When a Zn atom (bonded to 4 O; to 3 O without the defect; 3.18 Å from the defect) at an O vacancy holding one H (charge +1; as H on metal; the missing O was bonded to 1 In and 2 Ga; nearest metals In at 2.0 Å, Ga at 2.7 Å, Ga at 2.9 Å, Zn at 3.2 Å and Zn at 3.3 Å) in low-density amorphous InGaZnO4 (4.75 g/cm³) is calculated with r2SCAN (remark: not checked against measurements; a learned potential made the glass; includes a lasting rearrangement of the glass; without the cell's charged background, about 0.2 eV higher per unit of positive charge; with the core hole its sign may differ), the initial-state contribution to the Zn 1s binding energy shift from the average over Zn atoms in the defect-free film is 0.14 eV and the ΔEB(Zn 1s, initial state) with respect to the same site in the defect-free cell is -0.61 eV.